DFT results

compound & case & method & remark & net Bader charge of the reacting Ti atom at the TS [e] & net Bader charge of the reacting Ru atom at the TS [e] & net Bader charge of the reacting C atom at the TS [e] \\
\hline
bare TiN(100) & reaction RuCpEt(CO)2 → Ru(C5H5)Et(CO)* + CO* (RuCpEt(CO)2 = dicarbonyl(cyclopentadienyl)(ethyl)ruthenium) at a full inhibitor layer of bis(dimethylamino)dimethylsilane (bound by SiMe2(NMe2)2 → SiC4H12N* + C2H6N*; 1.1 per nm²), less one molecule per cell,, 1.78 nm² cell & r²SCAN+rVV10 & an unconfirmed saddle; other bonds change too & 1.84 & 0.61 & 0.74 \\